First-principles data

formula & symmetry & theory & result \\
\hline
Fe5Zn2B2 & Cmce, No. 64 & r²SCAN & mean Bader charge (Fe) 0.30 e; mean Bader charge (Zn) -0.08 e; mean Bader charge (B) -0.68 e \\
Ga13Sn3 & Amm2, No. 38 & r²SCAN & mean Bader charge (Ga) -0.02 e; mean Bader charge (Sn) 0.09 e \\
TiFeCuAl & F-43m, No. 216 & r²SCAN & mean Bader charge (Ti) 1.30 e; mean Bader charge (Fe) -1.34 e; mean Bader charge (Cu) -1.25 e; mean Bader charge (Al) 1.30 e \\
Eu4AsSe3 & I4/mmm, No. 139 & r²SCAN+rVV10 & mean Bader charge (Eu) 1.49 e; mean Bader charge (As) -1.75 e; mean Bader charge (Se) -1.41 e \\
Mn3Pt4Ga & I4/mmm & r²SCAN & mean Bader charge (Mn) 0.99 e; mean Bader charge (Pt) -0.93 e; mean Bader charge (Ga) 0.75 e \\
Ba6Ni5O15 & R32, No. 155 & r²SCAN+U & mean Bader charge (Ba) 1.60 e; mean Bader charge (Ni) 1.44 e; mean Bader charge (O) -1.12 e \\
Sr2SnGe3 & Pnma & r²SCAN & mean Bader charge (Sr) 1.37 e; mean Bader charge (Sn) -0.01 e; mean Bader charge (Ge) -0.91 e \\
cubic CaHfF6 & - & r²SCAN & mean Bader charge (Ca) 1.73 e; mean Bader charge (Hf) 2.94 e; mean Bader charge (F) -0.78 e \\
LaMnRhP2 & I-4m2, No. 119 & r²SCAN & mean Bader charge (La) 1.59 e; mean Bader charge (Mn) 0.83 e; mean Bader charge (Rh) -0.44 e; mean Bader charge (P) -0.99 e \\
AlMoO(PO4)2 & P4/ncc, No. 130 & r²SCAN+U & mean Bader charge (Al) 2.61 e; mean Bader charge (Mo) 2.68 e; mean Bader charge (P) 3.93 e; mean Bader charge (O) -1.46 e \\
CsRb3Zn2Pb2 & Pm & r²SCAN & mean Bader charge (Cs) 0.65 e; mean Bader charge (Rb) 0.70 e; mean Bader charge (Zn) -0.23 e; mean Bader charge (Pb) -1.15 e \\
CaAg2Al5 & Immm, No. 71 & r²SCAN & mean Bader charge (Ca) 1.41 e; mean Bader charge (Ag) -2.35 e; mean Bader charge (Al) 0.66 e \\
ZrNbAl2 & P4/mmm, No. 123 & r²SCAN & mean Bader charge (Zr) 0.98 e; mean Bader charge (Nb) -0.12 e; mean Bader charge (Al) -0.43 e \\
BiCoO(PO4) & P2_1/c, No. 14 & r²SCAN+U & mean Bader charge (Bi) 2.01 e; mean Bader charge (Co) 1.48 e; mean Bader charge (P) 3.86 e; mean Bader charge (O) -1.47 e \\
CaYPt2 & Pmn2_1, No. 31 & r²SCAN & mean Bader charge (Ca) 1.38 e; mean Bader charge (Y) 1.76 e; mean Bader charge (Pt) -1.57 e \\
K3MgBr6 & Cmc2_1, No. 36 & r²SCAN+rVV10 & mean Bader charge (K) 0.86 e; mean Bader charge (Mg) 1.69 e; mean Bader charge (Br) -0.71 e \\